Computed values

Crystal, System, Theory, Remark, Result
bare Ru(0001), "one impact of a neutral 35 eV Ar atom, incident along the normal, on a line that passes 0.77 Å from Ru at the top and 1.30 Å from Ru 2.0 Å below the top, slab at 0 K, depths below the host's highest atom, negative above it", r2SCAN molecular dynamics, "one trajectory, not a mean", projectile KE after 29.5 fs 10.40 eV; projectile KE after 38.6 fs 9.34 eV; projectile KE after 56.1 fs 13.95 eV; projectile KE after 64 fs 14.56 eV; projectile KE after 71.7 fs 14.77 eV; projectile KE after 87.1 fs 14.81 eV
TiN(001)/m-ZrO₂(010)/TiN(001) stack with 5.5 extra O atoms per nm², Ti atom (bonded to 5 N at 1.96 to 2.19 Å and 1 Cl at 2.49 Å; bonded to the added Cl; 2.4 Å into the electrode from the electrode's outer plane) at Cl on N's site (in the electrode's outer plane) in a stack, LAK ΔSCF on r2SCAN geometries, atoms' shifts narrowly missed their lab check; one small model of the interface, Ti 2p core-level shift relative to the same atom in the defect-free structure -0.27 eV
amorphous In-Ga-Zn oxide (In:Ga:Zn = 2:3:1), "In atom (bonded to 5 O; 3.39 Å from the defect) at interstitial H (charge -1; as H on metal; nearest metals In at 1.9 Å, In at 2.0 Å, Ga at 3.0 Å, Ga at 3.2 Å and In at 3.4 Å)", LAK on r2SCAN geometries, "such values missed their lab check, which had only other elements; a learned potential made the glass; the structure isn't a minimum in HSE06; usually not the lowest form at this charge", quadrupole coupling constant C_Q of ¹¹⁵In 208 MHz
3/4-ML F-covered GaN(0001) (ML = one F per top Ga), "ligand transfer F* + SiCl4 → Cl* + SiFCl3, which hands Cl to a top Ga atom (originally bonded to 3 N and 3 F), 1.40 nm² cell", transition-state theory on r2SCAN+rVV10, this method missed its lab check on barriers; a higher saddle may lie on the way; a lower path may exist; other bonds change too; the polar slab has an unscreened field, log10 of the rate constant (s⁻¹) from the adsorbed state at 150 °C 9.9; log10 of the rate constant (s⁻¹) from the adsorbed state at 250 °C 10.3; log10 of the rate constant (s⁻¹) from the adsorbed state at 350 °C 10.5